{"formula": "t-ZrO₂", "case": "Ag on the Zr site", "xc": "r²SCAN with HSE06 band edges", "remark": "less sure for a partly filled d or f shell; the host's gap may be too narrow", "trap level Et − Ev (-1/-2) [eV]": 2.00, "trap depth Ec − Et (-1/-2) [eV]": 3.71, "trap level Et − Ev (-2/-3) [eV]": 2.64, "trap depth Ec − Et (-2/-3) [eV]": 3.07}
{"formula": "Hf₀.₅Zr₀.₅O₂ in the tetragonal P42/nmc structure with Ga replacing 6.25% of the cations, charge-balanced by vacancies on 1.56% of the O sites", "case": "fully relaxed, single Hf₁₅Zr₁₅Ga₂O₆₃ SQS", "xc": "r²SCAN+rVV10", "average effective coordination number of O": 3.2, "average bond length of O [angstrom]": 2.120}
{"formula": "the reaction Mo(C6H6)2(g) + 3 (CH3)3CNH2(g) → Mo(s) + 3 CH3CN(g) + 9 C2H4(g)", "xc": "RPBE//rev-vdW-DF2", "remark": "this method missed its lab check, putting depositions too far uphill", "reaction energy (electronic) [eV]": 6.47, "thermodynamic driving force as ΔG of reaction at 200 °C, each gas at 1 bar [eV]": -1.06, "thermodynamic driving force as ΔG of reaction at 300 °C, each gas at 1 bar [eV]": -2.45, "thermodynamic driving force as ΔG of reaction at 400 °C, each gas at 1 bar [eV]": -3.83}
{"formula": "an isolated pair of neutral Mn and I atoms", "case": "lowest electronic state found, classical scattering by the repulsive part of the potential, Mn striking I at rest, by laboratory energy", "xc": "scalar-relativistic r²SCAN", "remark": "not checked against measurements", "nuclear stopping cross-section Sn(E) at E = 143 eV [eV Å²]": 278, "nuclear stopping cross-section Sn(E) at E = 430 eV [eV Å²]": 517, "nuclear stopping cross-section Sn(E) at E = 1433 eV [eV Å²]": 906, "nuclear stopping cross-section Sn(E) at E = 4299 eV [eV Å²]": 1430}
{"formula": "thermal Ir ALD (Ir(C₂H₄)₂(acac) + HCHO) on Ir(111)", "case": "doses: 10 Pa for 2 s then 100 Pa for 10 s, with 5 s purges, acac: acetylacetonate", "xc": "a mean-field microkinetic model on RPBE//rev-vdW-DF2 (worse than guessing on published processes)", "remark": "this model missed its lab check; the model has no sink for the precursor's carbon, so any that stays limits growth; no growth of Ir; that may be false, as this functional puts deposition too far uphill", "net GPC (Ir, 100 °C) [atoms/nm²]": 0.00, "net GPC (Ir, 200 °C) [atoms/nm²]": 0.00, "net GPC (Ir, 300 °C) [atoms/nm²]": 0.00, "net GPC (Ir, 400 °C) [atoms/nm²]": 0.00}
{"formula": "TaNBr3 adsorbed on N-terminated ε-TaN(10-11)", "xc": "r²SCAN+rVV10//rev-vdW-DF2", "remark": "the same calculation in rev-vdW-DF2 missed its lab check", "formation energy relative to Ta(s), HBr(g), NH₃(g) and H₂(g) [eV]": -7.99}
{"formula": "dissociation of adsorbed Nb(CH₃)₂Cl₂ into Nb(CH₃)₂Cl* and Cl* on Si-terminated NbSi₂(10-12)", "xc": "r²SCAN+rVV10//rev-vdW-DF2", "remark": "this method puts whole depositions too far uphill; the surface itself rearranges", "reaction energy at infinite separation of the adsorbed species [eV]": -0.63}
{"formula": "amorphous In₂O₃", "case": "O atom (neighbours In at 2.01 Å (which has 5 O), In at 2.06 Å (5 O), In at 2.12 Å (6 O); 2.94 Å from the defect) at an O vacancy (charge +2; the missing O was bonded to 4 In; nearest metals In at 2.5 Å, In at 2.6 Å, In at 2.6 Å, In at 2.8 Å and In at 3.3 Å)", "xc": "r²SCAN with a full core hole", "remark": "such values missed their lab check; a learned potential made the glass", "O K-edge absorption onset shift relative to the same atom without the defect [eV]": -0.07, "O K-edge absorption centroid shift relative to the same atom without the defect [eV]": 0.32}